First-principles data

MACE-MPA-0 (machine-learned potential) run on ordered In0.5Ga0.25Al0.25N (Pm) finished: enthalpy of mixing ΔH_mix from the Pm end members Ga3AlN4 and In3AlN4 = -0.520 meV/atom